* Bi2SSe2 (space group Cm): HSE06+D3(BJ) computed band gap 1.14 eV
* KLiZnTe₂(100) surface (space group I-4m2), film 8.7 angstroms in thickness: HSEsol electron affinity 3.01 eV